DFT results

MACE-MPA-0 (machine-learned potential) run on beta-thallium finished: bulk modulus = 21 GPa; vs expt.: Tl (P63/mmc): bulk modulus 35.9 GPa (298 K, isothermal)